DFT results

Calculations on Al7As4PS3 (Pmc2_1) with r²SCAN+rVV10 yield a bulk modulus of 59 GPa.
With r²SCAN+rVV10, we obtain for TlIn2F7 (C2/m) a bulk modulus of 54 GPa.